Simulation summary

When a freestanding ZrO<sub>2</sub> membrane with (201) faces and 8 cation layers, derived from the antipolar orthorhombic Pbca polymorph (indexed on a 10.1 × 5.3 × 5.1 Å cell, with 3 H2O taken up on each face per 75 Å² cell) is calculated with r2SCAN+rVV10 (remark: not checked against measurements), the ⟨q<sub>Bader</sub>⟩ of cations in cation layer 1 (surface layer = 1, average of both faces) is 2.64 e, the ⟨q<sub>Bader</sub>⟩ of cations in cation layer 2 (surface layer = 1, average of both faces) is 2.68 e, the ⟨q<sub>Bader</sub>⟩ of cations in cation layer 3 (surface layer = 1, average of both faces) is 2.68 e and the ⟨q<sub>Bader</sub>⟩ of cations in cation layer 4 (surface layer = 1, average of both faces) is 2.68 e.

We ran r2SCAN+rVV10 on an isolated slab with 6 metal-atom layers built from bulk P42/nmc HfO<sub>2</sub> in the (001) orientation (indexed on a 3.6 × 3.6 × 5.2 Å cell, with 2 × (O replaced by 2 F) on each face per 25 Å² cell) (remark: not checked against measurements; it may have no barrier to the lower form; only metastable) and found that its ⟨q<sub>Bader</sub>⟩ of cations in cation layer 1 (surface layer = 1, average of both faces) is 2.70 e, its ⟨q<sub>Bader</sub>⟩ of cations in cation layer 2 (surface layer = 1, average of both faces) is 2.69 e and its ⟨q<sub>Bader</sub>⟩ of cations in cation layer 3 (surface layer = 1, average of both faces) is 2.67 e.

When a polar o-phase (Pca21) Hf<sub>0.5</sub>Zr<sub>0.5</sub>O<sub>2</sub> (101) film with 12 layers of metal ions and vacuum on both sides (polar axis c, Hf and Zr in alternate planes, 1×2 cell, with 1 × (O²⁻ added on the positive face and O²⁻ taken off on the negative face) per 74 Å² cell) is calculated with r2SCAN+rVV10 (remark: not checked against measurements), the mean Bader charge of the cations in cation layer 1 from the face the polarization points toward is 2.57 e, the mean Bader charge of the cations in cation layer 2 from the face the polarization points toward is 2.65 e, the mean Bader charge of the cations in cation layer 3 from the face the polarization points toward is 2.66 e, the mean Bader charge of the cations in cation layer 4 from the face the polarization points toward is 2.67 e, the mean Bader charge of the cations in cation layer 5 from the face the polarization points toward is 2.67 e and the mean Bader charge of the cations in cation layer 6 from the face the polarization points toward is 2.67 e.